## ZnEt2 adsorbed on hydroxylated rutile SnO2(110), with 4.7 terminal OH and 4.7 bridging OH per nm², coverage 0.78 per nm², reacted: split into ZnC2H5 (on O) and C2H5 (on O), 1 Zn-C bond opened
r²SCAN+rVV10 results
remark: not checked against measurements; electrons probably enter the slab's conduction band, so it's sensitive to the cell and method; depends on the slab's thickness; other products may be lower
energy of reactive adsorption from the gas phase, negative for exothermic adsorption: -1.04 eV

## gaseous SbClBr, name: bromochloroantimony
G0W0@ωB97X-D3(BJ)//ωB97X-D3(BJ) results
remark: not checked against measurements
E<sub>B</sub> of occupied level 7 (numbered from the HOMO, degenerate levels grouped): 12.1 eV
E<sub>B</sub> of occupied level 8 (numbered from the HOMO, degenerate levels grouped): 12.6 eV
E<sub>B</sub> of occupied level 9 (numbered from the HOMO, degenerate levels grouped): 13.3 eV
E<sub>B</sub> of occupied level 10 (numbered from the HOMO, degenerate levels grouped): 17.3 eV
E<sub>B</sub> of occupied level 11 (numbered from the HOMO, degenerate levels grouped): 18.2 eV
E<sub>B</sub> of occupied level 12 (numbered from the HOMO, degenerate levels grouped): 24.2 eV

## gas-phase ligand exchange Sc(MeCp)3 + AlCl3 → Sc(MeCp)2Cl + Al(MeCp)Cl2
transition-state theory with Eckart tunneling on PW6B95-D3(BJ)//ωB97X-D3(BJ) results
remark: not checked against measurements; in ωB97M-V at 300 °C it's limited by collisions, so only an upper bound; overstated, as the saddle lies below the reactants
log₁₀ of the rate coefficient in cm³ molecule⁻¹ s⁻¹ at 100 °C in the high-pressure limit: -9.6
log₁₀ of the rate coefficient in cm³ molecule⁻¹ s⁻¹ at 200 °C in the high-pressure limit: -9.6
log₁₀ of the rate coefficient in cm³ molecule⁻¹ s⁻¹ at 300 °C in the high-pressure limit: -9.7
log₁₀ of the rate coefficient in cm³ molecule⁻¹ s⁻¹ at 400 °C in the high-pressure limit: -10.3

## amorphous Si<sub>28</sub>B<sub>6</sub>P<sub>4</sub>O<sub>75</sub> (BPSG, 3 B : 2 P : 14 Si), reaction Si-O + CH3OH → Si-OCH3 + H-O of one molecule with one Si-O bond, at one 1.66 Å bond picked for a low transition state, with the attacked Si bonded to 4 O, and the leaving O to 1 P and 1 Si at an angle of 123° to the bond, before the molecule comes
r²SCAN+rVV10 results
remark: the glass is a bond-switching model
attacked-Si Bader charge: 3.26 e
Bader charge q(O) of the leaving atom: -1.59 e

## polar orthorhombic (Pca21) HfO<sub>2</sub> with Ti on 6.25% of the cation sites, Hf<sub>30</sub>Ti<sub>2</sub>O<sub>64</sub> SQS (one configuration), (001) film strained biaxially by +2%, collective polarization reversal, anions crossing the cation planes, Pbcm-mediated
r2SCAN results
remark: the same calculation in r2SCAN+rVV10 missed its lab check; real films switch at far lower fields
ideal coercive field from the steepest point of the switching energy profile, forward: 17.4 MV/cm
intrinsic switching field from the maximum slope of the energy path, backward: 17.3 MV/cm

## rutile GeO<sub>2</sub>, substitutional W on the Ge site (W<sub>Ge</sub>), defect charge +1, spin moment 1 μ<sub>B</sub>, n<sub>def</sub> = 1×10²⁰ cm⁻³, scattering by free carriers excluded, direction-averaged
HSE06 (partly with r²SCAN force constants) + T-matrix and Boltzmann transport results
remark: the same calculation in r2SCAN missed its lab check on dopants that give free carriers; leaves out scattering by the defect's spin or reorientation
κ<sub>lat</sub> at room temperature with the defects modeled as pure mass disorder: 40.8 W/(m K)

## monoclinic ZrO<sub>2</sub>, Ni interstitial (Ni<sub>i</sub>), +2 charge state, 1 × 10²⁰ defects per cm³, excluding phonon scattering by free carriers
PBEsol (partly with r²SCAN force constants) + T-matrix and Boltzmann transport results
remark: the same calculation in r2SCAN missed its lab check on dopants that give free carriers; the defect's scattering is probably a little low; the host's anharmonic force constants fit less well than usual
avg. phonon-defect relaxation rate 1/τ<sub>def</sub> (f = 1.5 THz): 3.1 ns⁻¹
avg. phonon-defect relaxation rate 1/τ<sub>def</sub> (f = 2 THz): 7.2 ns⁻¹
avg. phonon-defect relaxation rate 1/τ<sub>def</sub> (f = 3 THz): 42 ns⁻¹
avg. phonon-defect relaxation rate 1/τ<sub>def</sub> (f = 4 THz): 100 ns⁻¹
avg. phonon-defect relaxation rate 1/τ<sub>def</sub> (f = 6 THz): 130 ns⁻¹
avg. phonon-defect relaxation rate 1/τ<sub>def</sub> (f = 8 THz): 150 ns⁻¹

## Al<sub>0.67</sub>Sc<sub>0.33</sub>N in the sodium chloride structure with Si occupying 2.08% of the cation positions and C occupying 2.08% of the anion positions, zero external stress, random alloy modelled by one Al<sub>31</sub>Sc<sub>16</sub>SiCN<sub>47</sub> SQS
r2SCAN results
remark: the same calculation in r2SCAN+rVV10 missed its lab check
ΔE vs. wurtzite (B4): 173.9 meV per formula unit

## β-Si3N4(0001) with 6.0 NH2 and 6.0 NH per nm², reaction Si-N-H* + BCl3 → Si-N-BCl2* + HCl (next cycle's ligand exchange; following N-H* + SiCl4 → N-SiCl3* + HCl and then N-SiCl3* + NH3 → N-SiCl2(NH2)* + HCl and then N-SiCl2(NH2)* + NH3 → N-SiCl(NH2)2* + HCl and then N-SiCl(NH2)2* + NH3 → N-Si(NH2)3* + HCl; the grafted Si is bonded to one NH of the surface), 1.50 nm² cell
transition-state theory on RPBE//r²SCAN+rVV10 results
remark: r2SCAN+rVV10 missed its lab check on barriers
log10(k<sub>f</sub>/s⁻¹) at 100 °C starting from the adsorbed pre-reaction complex: 1.2
log10(k<sub>f</sub>/s⁻¹) at 200 °C starting from the adsorbed pre-reaction complex: 3.8
log10(k<sub>f</sub>/s⁻¹) at 300 °C starting from the adsorbed pre-reaction complex: 5.4
log10(k<sub>f</sub>/s⁻¹) at 400 °C starting from the adsorbed pre-reaction complex: 6.6

## reaction TiCpCl3* → TiCpCl2* + Cl* on Al-terminated Al3Ti(110) precovered with 2.9 CH3CH(CH2)CH3 per nm², supercell area of 1.4 nm²
harmonic transition-state theory on optB88-vdW//rev-vdW-DF2 results
remark: the same calculation in rev-vdW-DF2 missed its lab check on clean surfaces' barriers; the layer rearranges into a higher form than its reference, and a lower one may exist; the search may have missed a lower arrangement of the layer; any barrier to entering the layer is left out; may be too fast, as any rise to the separated fragments isn't counted
log10(s<sub>r</sub>) at 300 °C, with s<sub>r</sub> the reactive sticking coefficient without blocking by the layer: -0.6

## amorphous phase of In-Ga-Zn-O with 2:1:3 cation stoichiometry, H atom (of a hydroxyl; nearest O at 1.004 and 1.56 Å; its O has Zn at 1.97 Å (which has 4 O), In at 2.14 Å (6 O)) at interstitial H (charge -1; as a hydroxyl; nearest metals Zn at 2.3 Å, In at 2.5 Å, Zn at 2.6 Å, In at 2.8 Å and In at 2.8 Å)
HSE06 on r²SCAN geometries results
remark: such values missed their lab check, which had only other elements; a learned potential made the glass; it may ionize in a larger cell; metals trap two of the electrons, and in HSE06 such forms are almost never as stable as charge +1
²H QCC (C_Q): 0.181 MHz
quadrupolar asymmetry: 0.14

## first intermediate in the aqueous oxidation of the Si-Si bond of SiF3-SiH2SiH3 (a cluster model of silicon) by H2O2, 3 further explicit waters, etchant at 1 mol/L, multistep oxidation; at this point: adduct
B3LYP-D4/C-PCM results
Si(central)–Si(leaving) bond length: 2.339 Å
Si–O bond distance (new bond): 2.054 Å
entering group–reaction centre–leaving group bond angle: 87 degrees

## O_i near the a-HfO<sub>2</sub>/a-In<sub>2</sub>O<sub>3</sub> interface, depth 2.9 Å in amorphous In<sub>2</sub>O<sub>3</sub> measured from interface 2, bonds to 1 Hf and 2 In in the +1 charge state and to 4 In in the -2 state
HISS results
remark: one site in one model; the defect moves or rebonds away from this site; a charge may be bound only by the small cell; the same calculation in HSE06 missed its lab check
+1/0 CTL referenced to the VBM of amorphous In<sub>2</sub>O<sub>3</sub>: 1.50 eV

## Al on W's site beside a vacancy of Se in free-standing monolayer 2H-WSe2
HSE06 results
remark: such sites, shapes and spins missed their lab check
overall spin moment when the charge is -1: 0.0 Bohr magnetons
nearest-neighbor Al–Se distance in charge state -1: 2.42 Å
Bader net charge on aluminum in charge state -1: 2.23 e
overall spin moment when the charge is -2: 1 Bohr magnetons
nearest-neighbor Al–Se distance in charge state -2: 2.42 Å
Bader net charge on aluminum in charge state -2: 2.24 e

## elementary reaction MoBr<sub>4</sub>(ads) + SiI<sub>3</sub>(ads) → MoBr<sub>3</sub>(ads) + SiBrI<sub>3</sub>(ads) on Mo/Si-terminated tetr-MoSi<sub>2</sub>(110)
RPBE//rev-vdW-DF2 results
E<sub>a</sub> relative to separately adsorbed reactants: 1.27 eV

## α-AlF<sub>3</sub>(01-12), six-coordinated site, ligand transfer F* + AlCl(CH3)2 → Cl* + AlF(CH3)2, which hands Cl to a top Al atom (originally bonded to 6 F; already with 1 Cl in place of as many F), 1.92 nm² supercell
RPBE//r²SCAN+rVV10 results
remark: not checked against measurements; the ligand ends on another atom
ΔE<sub>rxn</sub> (separated reactants → separated products): 0.20 eV

## pair of neutral Hf and Tl atoms in vacuum, lowest electronic state found, relative to the separated-atom limit
scalar-relativistic ωB97M-V results
remark: not checked against measurements; lacks spin-orbit coupling, which matters here
pair potential V(r) at r = 1.2 Å: 135.8 eV
pair potential V(r) at r = 1.3 Å: 89.98 eV
pair potential V(r) at r = 1.4 Å: 60.42 eV
pair potential V(r) at r = 1.5 Å: 40.96 eV
pair potential V(r) at r = 1.6 Å: 27.64 eV
pair potential V(r) at r = 1.8 Å: 12.20 eV

## bare Ge(100), with buckled dimers (p(2×2)), surface Ge atom (bonded to 4 Ge, and to Hf of the adsorbate; 1.8 Å below the adsorbate-free surface's top heavy atom) beside the adsorbed product of the step Hf(NMe2)3* → Hf(NMe2)2* + NMe2* (earlier: Hf(NMe2)4 dissociates at its bond to NMe2), coverage 0.78 per nm²
HSE06 ΔSCF on r²SCAN+rVV10 geometries results
remark: its lab check passed, but had no case like this; a 3p hole stands in for the 3d one; the product may have lower forms
E<sub>B</sub>(Ge 3d5/2) (adsorbate-free surface E<sub>vac</sub> = 0, calibrated to one experimental line): 33.96 eV
ΔBE(Ge 3d5/2) vs. the substrate peak: 0.14 eV

## cleavage of fluorine from surface-bound Al(CH<sub>3</sub>)<sub>2</sub>F, with Al(CH<sub>3</sub>)<sub>2</sub> and F both staying adsorbed, on Ni<sub>2</sub>Al<sub>3</sub>(10-11) terminated by aluminum
harmonic transition-state theory on RPBE//rev-vdW-DF2 results
log10(k<sub>f</sub>/s⁻¹) at 200 °C: 8.0
log10(k<sub>f</sub>/s⁻¹) at 300 °C: 8.9
log10(k<sub>f</sub>/s⁻¹) at 400 °C: 9.5
lg(k<sub>rev</sub>/s⁻¹) at 300 °C, site-normalised, unit coverages: 10.8
log₁₀ of the surface reaction probability per collision from the gas phase at 300 °C: 0.0

## GaP, P interstitial (P<sub>i</sub>), total spin moment of 0 μB in the +1 charge state and 1 μB in the 0 charge state, with a metastable structure in the 0 charge state
HISS results
remark: other motions may carry the capture; the carrier changes its orbital on the way; such barriers missed their lab check, and real ones can be far lower
Marcus electron-capture barrier, q = +1: 0.02 eV

## reaction Ru(acac)2(CO)2* + H* → Ru(acac)(CO)2* + Hacac* on Ru(10-15), Hacac: acetylacetone (enol), acac: acetylacetonate
rev-vdW-DF2 results
remark: this method missed its lab check; a lower path, on which other bonds change too, may exist; the barrier may be far too high, as the path may not begin at the reactant's lowest pose; only an estimate, as no saddle converged
E<sub>a</sub> relative to separately adsorbed reactants: 0.75 eV

## amorphous In-Ga-Zn oxide (In:Ga:Zn = 1:1:4), O atom (bonded to 1 In, 1 Ga and 1 Zn; to 1 In, 1 Ga and 2 Zn without the defect; 2.29 Å from the defect) at an O vacancy holding one H (charge -1; as H on metal; the missing O was bonded to 2 Ga and 2 Zn; nearest metals Zn at 1.3 Å, Ga at 1.9 Å, Ga at 2.4 Å, Zn at 2.5 Å and Zn at 2.9 Å)
LAK on r²SCAN geometries results
remark: such values missed their lab check; a learned potential made the glass; metals trap two of the electrons, and in HSE06 such forms are almost never as stable as charge +1
C_Q (e²qQ/h) of ¹⁷O: 3.94 MHz

## MgO, substitutional Cu on the Mg site (Cu<sub>Mg</sub>), charge +1, spin 1, about Oh symmetry, nucleus: Mg with 6 O at 2.08 to 2.11 Å, 2.98 Å from the atom with the most spin, mean of 12 alike
HSE06 results
spin density integrated over the atom's Voronoi cell: -0.002 electrons

## H loss from cyclic CH(CH<sub>2</sub>CH<sub>3</sub>)CH<sub>2</sub>CH<sub>2</sub>CH<sub>2</sub>CH<sub>2</sub>* to cyclic C(CH<sub>2</sub>CH<sub>3</sub>)CH<sub>2</sub>CH<sub>2</sub>CH<sub>2</sub>CH<sub>2</sub>* and adsorbed H on Al-terminated NiAl(100)
RPBE//rev-vdW-DF2 results
remark: further bonds break past the saddle
E<sub>a</sub>,app (from the gas-phase reactant): 1.52 eV